Simulation summary

* tantalum titanium carbide Ta3TiC2 [P3m1, no. 156]: PET-OMat-S (machine-learned potential) (remark: doubtful: the cell is unstable against strain in DFT) K0 208 GPa